Calculated properties

Crystal & Case & Method & Remark & Result \\
\hline
zircon (ZrSiO4) & H–vacancy complex (H_i–Va_O), charge -3, atom: Zr with 1 H at 1.89 Å, 6 O at 2.22 to 2.75 Å, 1 Si at 2.58 Å and 1 Zr at 3.07 Å, 1.5 Å from the defect & DFT-r2SCAN & - & net Bader charge on Zr in the ground state 1.93 e; change in Zr Bader charge relative to the perfect crystal -0.82 e \\
amorphous In-Ga-Zn oxide (In:Ga:Zn = 2:1:3) & Ga atom (bonded to 4 O; 3.73 Å from the defect) at an O vacancy (charge 0; the missing O was bonded to 2 In and 2 Zn; nearest metals In at 1.6 Å, Zn at 1.8 Å, In at 2.3 Å, Zn at 2.5 Å and Zn at 3.4 Å) & HSE06 on r2SCAN geometries & such values missed their lab check; a learned potential made the glass & ⁷¹Ga QCC (C_Q) -9.1 MHz \\
reaction AlH3(N(CH3)3)* → AlH3* + N(CH3)3* on Al/Co-terminated CoAl(110) precovered with 6.6 Cl per nm² & surface cell area 0.91 nm² & optB88-vdW//rev-vdW-DF2 & the same calculation in rev-vdW-DF2 missed its lab check on clean surfaces' barriers; the clean surface was searched harder than the layer; no saddle was found on the path & E_max(covered) − E_max(clean) along the proposed path, each referenced to the gas 0.81 eV \\
tetragonal P4mm PbZr0.5Ti0.5O3(001) slab between two TiN(001) contacts held at the same potential & 17 cation planes thick, ending in (Zr,Ti)O2, ordered alloy, rock-salt TiN strained to fit the film, abrupt single-domain model, planes counted from the interface that the polarization points away from & r2SCAN+rVV10 & not checked against measurements; the electrode is strained by up to 5.5% & LDOS at E_F (cation plane 13) 0.39 per eV per cation; LDOS at E_F (cation plane 14) 0.026 per eV per cation; LDOS at E_F (cation plane 15) 0.65 per eV per cation; LDOS at E_F (cation plane 16) 0.024 per eV per cation; LDOS at E_F (cation plane 17) 0.11 per eV per cation \\
Cl on O's site in amorphous In-Zn oxide (In:Zn = 2:1) & at an O site originally bonded to In at 2.11 Å, In at 2.14 Å, In at 2.16 Å, Zn at 2.39 Å & HISS & a learned potential made the glass; not checked against measurements; one site in one model & Fermi level, counted upwards from the conduction band minimum, at which the ion takes two electrons and parts into a neutral O vacancy and a distant ion (charge +1) 0.74 eV \\
α-alumina & Bi-on-Al substitution, spin state with total moment 0 μB for defect charge +2 and 1 μB for defect charge +1 & DD-r2SCAN & such barriers missed their lab check, and real ones can be far lower & classical hole capture barrier at charge +1 from the configuration coordinate diagram 0.92 eV; nonradiative hole capture barrier in the Marcus approximation, charge state +1 before capture 0.60 eV \\
added oxygen atom in amorphous Ti60Ni40 & one cell, ground-state site, nearest neighbors Ti at 2.09, 2.09, 2.12, 2.13, 2.14 and 2.17 Å & DFT-r2SCAN & a learned potential made the glass & Bader effective charge of O -1.45 e; rough estimate of the partial volume of oxygen 1.5 Å3; difference in total cell moment, with added O minus host alone -0.28 μ_B; displacement of the most displaced host atom (Ti) 0.22 Å \\
Cl on O's site in amorphous Ga-Zn oxide (Ga:Zn = 5:1) & at an O site originally bonded to Ga at 1.85 Å, Ga at 1.85 Å, Ga at 1.89 Å, Fermi level at the conduction band minimum, against ½Cl2 and ½O2 & DD-PBE0 & a learned potential made the glass; not checked against measurements; one site in one model; the ion has left its site, so it's more like an interstitial near a neutral vacancy & formation energy in charge state -1 2.65 eV \\
dissociation of Si(CH3)3(OC(CH3)(CHC(CH3)(O)))* into acac* and Si(CH3)3* on the Pt(111) surface & acac: acetylacetonate & harmonic transition-state theory on r2SCAN+rVV10//rev-vdW-DF2 & the same calculation in rev-vdW-DF2 missed its lab check on barriers & log10 of the forward rate constant in s⁻¹ at 200 °C -1.2; log10 of the forward rate constant in s⁻¹ at 300 °C 1.0; log10 of the forward rate constant in s⁻¹ at 400 °C 2.6; log10 of the reverse reaction rate per site in s⁻¹ at unit coverages and 300 °C 0.1; reactive sticking coefficient at 300 °C (log10) 0.0 \\
CH3CH2OH* decomposition to CH3CHOH* and H* on the (110) face of molybdenum carrying 2.3 acetylacetonate groups per square nanometer & 1.75 nm² cell, acac: acetylacetonate & rev-vdW-DF2 & this method missed its lab check on clean surfaces' barriers; the layer has a lower arrangement that the search missed; any barrier to entering the layer is left out & apparent activation energy relative to the gas-phase reactant 0.14 eV \\
silicon & Fe–Au complex (Fe_i–Au_Si), charge -1, spin 2, about Cs symmetry, nucleus: Fe with 9 Si at 2.41 to 2.88 Å and 1 Au at 2.53 Å, part of the defect and with the most spin & r2SCAN on HSE06 geometries & transition-metal guests' couplings missed their lab check; the ground state is unsure; the orbital term is left out, and may be large & A_iso(⁵⁷Fe) 1.16 MHz; axial component T of the ⁵⁷Fe hyperfine tensor (A∥ = a_iso + 2T) 1.04 MHz \\
surface-fluorinated (-111)-oriented monoclinic HfO2 (fluorine areal density 18.3 nm⁻²) & C atom (bonded to O and 2 C) of intact adsorbed acetone, surface coverage 0.76 nm⁻² & PBEsol ΔSCF on r2SCAN+rVV10 geometries & not checked against measurements; the surface is metastable, as it has a lower form; a bond of the surface opens; less sure, as electrons probably drifted into a level that the hole pulls down & core-level C 1s binding-energy shift (relative to C bonded to O and 2 C in gaseous acetone) 1.20 eV \\